Task: estimate the r²SCAN result for LaPd3O4 in Pm-3n.
Answer: O 2p orbital occupancy per atom 4.8 and oxygen 2p band centre (filled states only, Fermi level at zero) -5.27 eV

Q: What does r2SCAN+rVV10 give for the cesium silver copper chloride Cs3AgCu2Cl8 in C2/m?
A: The energy above the convex hull is 39 meV per atom, the E_coh per atom is 3.18 eV per atom and the density ρ is 3.74 g/cm^3.

Q: What does r2SCAN+U give for CaMg30CrO32 in P4/mmm?
A: The density of states effective mass for electrons is 8.6 m_0, the conduction-band effective DOS at 300 K is 6.3e+20 cm⁻³, the energy separation to the next conduction band of the same spin is 0.05 eV, the energy distance to the bottom of the conduction band of opposite spin is 0.09 eV, the hole effective mass mh* is 34 m_0 and the mh* (DOS) is 8.5 m_0.

Task: estimate the r²SCAN result for intermetallic FePd5Au6 in Immm.
Answer: average QTAIM atomic volume of Fe 10.9 Å3, average QTAIM atomic volume of Pd 15.3 Å3 and average QTAIM atomic volume of Au 17.5 Å3

Task: estimate the r²SCAN result for intermetallic Ca2AgSn8 in P4/mmm.
Answer: Ag–Sn nearest-neighbor distance 2.93 Å, Ca–Sn nearest-neighbor distance 3.32 Å and closest Sn–Sn contact distance 3.35 Å

Task: estimate the r²SCAN result for Ba2ZnO2F2 in I4/mmm.
Answer: density of states effective mass for electrons 0.56 m_0, conduction-band effective DOS at 300 K 1.1e+19 cm⁻³, gap to the next-higher conduction band 0.43 eV, hole effective mass mh* 0.73 m_0, mh* (DOS) 2.1 m_0 and Nv at 300 K 7.5e+19 cm⁻³

Task: estimate the r²SCAN result for the americium zinc phosphide AmZn3P3 in Cmcm.
Answer: DOS at the Fermi level (SOC included) 0.33 per eV per atom

Q: What does r²SCAN give for LaMg7Al5 in Imm2?
A: The electric field gradient Vzz at La is -2.55 ×10²¹ V/m², the η of the EFG at La is 0.25, the magnitude of the La quadrupole coupling constant is 12.7 MHz and the La NQR frequency ν_NQR (highest line) is 2.70 MHz.

Task: estimate the r2SCAN+rVV10 shifted to the HSE06 gap result for Au2SnF8 in P-1.
Answer: refractive index in the long-wavelength limit 1.86, ε∞ 3.45, optical constant n at 589 nm 1.95, optical anisotropy Δn in the long-wavelength limit 0.502, optical birefringence at 589 nm 0.661 and threshold energy for direct absorption of 1 per micrometer 3.14 eV

Task: estimate the r²SCAN result for strontium thiocyanate (Sr(SCN)2) in C2/c.
Answer: electric field gradient Vzz at N -3.73 ×10²¹ V/m², η of the EFG at N 0.38, magnitude of the N quadrupole coupling constant 1.84 MHz, N NQR frequency ν_NQR (highest line) 1.56 MHz, electric field gradient Vzz at S 21.3 ×10²¹ V/m² and η of the EFG at S 0.09

Q: What does r²SCAN give for intermetallic SrLa3Ir8 in R3m?
A: The electronic density of states at the Fermi level N(EF) is 0.82 per eV per atom.

Q: What does r2SCAN+rVV10 shifted to the HSE06 gap give for C11H12Cl4CuN2 in C2/c?
A: The refractive index in the long-wavelength limit is 1.76, the ε∞ is 3.09, the optical constant n at 589 nm is 1.80, the optical anisotropy Δn in the long-wavelength limit is 0.153, the optical birefringence at 589 nm is 0.177 and the Abbe number Vd is 22.

Q: What does r²SCAN give for the cerium nickel zinc silicide Ce2Ni3ZnSi4 in P-4m2?
A: The Ni–Si nearest-neighbor distance is 2.32 Å, the Zn–Si nearest-neighbor distance is 2.43 Å and the Ce–Si nearest-neighbor distance is 3.07 Å.

Q: What does r²SCAN give for Sc2MgGeC in P4/mmm?
A: The rigidity modulus is 90.3 GPa, the elastic modulus is 210 GPa, the ν is 0.16, the density ρ is 3.90 g/cm^3, the bulk modulus (K) is 103 GPa and the universal anisotropy index A^U is 0.05.

Q: What does r²SCAN give for Ag2AlSbS4 in P1?
A: The Pugh's ductility index (B/G) is 3.27, the longitudinal sound velocity is 3.74 km s⁻¹, the S-wave velocity VS is 1.74 km s⁻¹, the Debye velocity is 1.96 km s⁻¹, the ΘD is 206 K and the minimum lattice contribution to the thermal conductivity is 0.50 W m⁻¹ K⁻¹.

Task: estimate the r2SCAN+rVV10 shifted to the HSE06 gap result for the thallium yttrium neptunium selenide Tl3Y3NpSe8 in R-3m.
Answer: refractive index in the long-wavelength limit 2.59, ε∞ 6.69, optical constant n at 589 nm 2.83, optical anisotropy Δn in the long-wavelength limit 0.002, optical birefringence at 589 nm 0.064 and threshold energy for direct absorption of 1 per micrometer 2.19 eV

Q: What does r²SCAN give for Tb2GeNbN5 in Cmc21?
A: The electron band mass is 0.45 m_0.

Q: What does r²SCAN give for the francium sodium manganese hydride Fr2NaMnH6 in P-3m1?
A: The avg. Bader charge (Fr) is 0.80 e, the avg. Bader charge (Na) is 0.82 e, the avg. Bader charge (Mn) is 0.95 e and the avg. Bader charge (H) is -0.56 e.

Q: What does r²SCAN give for Y3MgCo in P-1?
A: The electronic density of states at the Fermi level N(EF) is 0.87 per eV per atom.

Q: What does r²SCAN give for the silver fluoride Ag4F3 in Amm2?
A: The avg. Bader charge (Ag) is 0.54 e and the avg. Bader charge (F) is -0.73 e.

Q: What does r2SCAN+rVV10 shifted to the HSE06 gap give for C12H12BBrCdN8 in P4/n?
A: The refractive index perpendicular to the c axis at 589 nm is 1.80 and the refractive index for 589 nm light polarised parallel to the c-axis is 1.75.

Task: estimate the r2SCAN+rVV10 result for the potassium indium protactinium chloride KIn2PaCl8 in P2/m.
Answer: splitting of the top two valence bands 0.20 eV

Q: What does r²SCAN give for intermetallic NiPdAl2 in P4/mmm?
A: The average QTAIM atomic volume of Ni is 17.2 Å3, the average QTAIM atomic volume of Pd is 22.2 Å3 and the average QTAIM atomic volume of Al is 6.4 Å3.

Task: estimate the r2SCAN shifted to the HSE06 gap result for garnet-type La3Sc2Ga3O12.
Answer: threshold energy for direct absorption of 10 per micrometer 6.68 eV, coefficient of direct absorption for 589 nm light 0.00 per μm and ideal solar cell efficiency for a 0.5 μm thick absorber with direct absorption only 0.0 %

Q: What does r2SCAN+rVV10 give for Fr2SeBr4 in I4/mmm?
A: The enthalpy of formation is -1.20 eV per atom.

Task: estimate the r²SCAN result for intermetallic V11Pt in Immm.
Answer: electronic density of states at the Fermi level N(EF) 1.02 per eV per atom

Task: estimate the r2SCAN+rVV10 result for the potassium silver uranium sulfide KAgUS3 in Cmcm.
Answer: electron band mass 2.80 m_0

Task: estimate the r²SCAN result for intermetallic SrAg3Al2 in Pnma.
Answer: enthalpy of formation -0.28 eV per atom

Q: What does r²SCAN give for the tungsten manganese silicide W2Mn3Si in P6_3/mmc?
A: The largest sphere-integrated spin magnetic moment is 1.90 μ_B and the energy of the most stable non-altermagnetic spin configuration with respect to the most stable altermagnetic one is -84 meV per magnetic atom.

Q: What does r²SCAN give for the zirconium bismuth telluride Zr3Bi2Te in Cmcm?
A: The ε2 at 0.5 eV excluding the intraband (Drude) term is 23, the ε2 at 0.75 eV excluding the intraband (Drude) term is 32, the ε2 at 1 eV excluding the intraband (Drude) term is 31, the ε2 at 1.25 eV excluding the intraband (Drude) term is 28, the ε2 at 1.5 eV excluding the intraband (Drude) term is 26 and the ε2 at 2 eV excluding the intraband (Drude) term is 22.

Q: What does r2SCAN+rVV10 give for C11H12N4O in P-1?
A: The electric field gradient Vzz at O is -13.8 ×10²¹ V/m², the η of the EFG at O is 0.40, the magnitude of the O quadrupole coupling constant is 8.55 MHz and the O NQR frequency ν_NQR (highest line) is 2.49 MHz.

Task: estimate the HSE06 result for the radium technetium hydride RaTcH9 in P6_3/mmc.
Answer: calculated minimum direct energy gap 4.80 eV, calculated Eg (with SOC) 4.72 eV and calculated SOC-corrected minimum direct gap 4.72 eV